Q: What does LDA give for a (110)-oriented surface of cubic SnTe2 [Pa-3, cubic] (5.3 Å thick film)?
A: The VBM depth below vacuum is 4.8 eV.